Calculated properties

1. TaV3Zr4C4N4 (space group P3m1): SevenNet-l3i5 (machine-learned potential) formation energy -0.64 eV/atom
2. GaIn3Se4 (space group P3m1), neutral Ga monovacancy (site 2 of 2), 48-atom supercell: LDA (remark: doubtful) net spin moment of the cell 0.002 μB, largest spin moment on one atom 0.000 μB